Computed values

Cd2Hg2SeTe3 in Cm by PBE -> shortest bond length from Hg to its first coordination sphere 2.769 Å, maximum first-shell bond length around mercury 2.861 Å